First-principles data

alpha-quartz silica, complex of a Ge dopant on a Si site and a Mg dopant on a Si site (Ge_Si–Mg_Si), net charge -2 e by r²SCAN → q_Bader(Si) for one atom 4.6 Å from the defect center 3.25 e, q_Bader(O) for one atom 5.0 Å from the defect center -1.63 e